Calculated properties

Compound & Space group & System & Theory & Remark & Energy of formation [eV per atom] & measured \\
\hline
GeNiPdSi & P2$_1$/m & - & AM05 & doubtful: it includes the strain energy of another functional's geometry & -0.52 & - \\
Al$_2$As$_2$CsO$_7$Rb & Imm2 & - & LAK & doubtful: it includes the strain energy of another functional's geometry & -2.39 & - \\
Bi$_4$Sb$_2$Te$_9$ & C2/m & sheet, 1-layer & PBE+D3(BJ) & - & -0.10 & - \\
tetragonal C$_2$La & I4/mmm & - & r²SCAN+D3(BJ) & doubtful: it includes the strain energy of another functional's geometry & -0.40 & formation enthalpy = -17 kcal/mol, or -0.246 eV/atom (298 K) \\
K3SbSe4 & R3c & - & PET-OMat-S (machine-learned potential) & - & -0.86 & - \\
In2GaSb3 & P3m1 & - & PET-OMAD-S (machine-learned potential) & - & -0.07 & - \\
Cd$_4$Hg$_4$S$_3$Se$_4$Te & Imm2 & - & DFT (PBE) & - & -0.37 & - \\
GeSiW & Cm & - & DFT (PBE) & - & -0.11 & - \\